Compound, Symmetry, System, Theory, Work function [eV]
PdNi5, P-3m1, "(10-10) slab, t_film = 11.0 Å", PBEsol, 5.0